Computed values

[WC] Cu3TeS3Cl (R3m), +1% biaxial strain in the (0001) plane (remark: doubtful): mean electron effective mass = 0.35 electron masses
[PBE] orthorhombic MgZnSi4O10 (No. 38): lowest optical phonon at the zone centre (negative if imaginary) = 118.3 cm⁻¹
[PET-OMAD-S (machine-learned potential)] hexagonal GaTe (No. 194) (remark: doubtful: it includes the strain energy of another functional's geometry): energy relative to the P-6m2 structure = 156.6 meV/atom
[PET-OMAD-S+D3(BJ) (machine-learned potential)] rhombohedral NaLiNb2O6 (No. 146), ε_biax = +1.6% in the (0001) plane: volume = 11.8 Å³ per atom
[PET-OMAD-S (machine-learned potential)] SbNb2AsO10 (Pm): lowest optical phonon at the zone centre (negative if imaginary) = 24.47 cm⁻¹
[LDA] alpha-Bi2Se3, ε_biax = -1% in the (0001) plane (remark: doubtful: the gap is so narrow that the bands may be crossed or inverted): calculated band gap = 0.09 eV [lab value: unstrained Bi2Se3 (tetradymite, R-3m): band gap = 0.27 eV (298 K)]
[r2SCAN+rVV10] paraelectric SbSI, -1.2% [010] uniaxial strain: hole mass (harmonic mean over directions) = 0.581 m_e, energy relative to the unstrained cell = 0.780 meV/atom, uniaxial stress, positive in tension = -0.677 GPa
[HSE06] Sb2Se3, 2D form, biaxially strained in plane by +1%: electron affinity = 4.45 eV
[r²SCAN] hexagonal FeNbAs2Cl2 (No. 187), FM spin arrangement: net magnetic moment = 0.36 μB per atom
[PBEsol] trigonal HgZn3S2Te2 (No. 156): formation energy = -0.39 eV per atom
[PET-OMat-S (machine-learned potential)] TaTiSi2 (R-3m): shear modulus (Hill average) = 35.42 GPa, Young's modulus (Hill average) = 97.24 GPa, elastic constant C11 = 183.9 GPa, elastic constant C12 = 81.23 GPa, elastic constant C13 = 118.1 GPa, elastic constant C33 = 141.9 GPa
[WC] cubic Ag (No. 229): mean Fermi velocity = 13.62 10⁵ m/s
[PET-MAD-S 1.6 (machine-learned potential)] orthorhombic TiWO5 (No. 31): bulk modulus = 142 GPa
[PBE] tetragonal TaVSe5 (No. 107): net magnetic moment = 0.10 μB per atom
[HSE06@PBE] SnS2, sheet: calculated band gap = 2.36 eV
[RPBE] rhombohedral Pb2HfZrO6 (No. 160): mean electron effective mass = 0.37 electron masses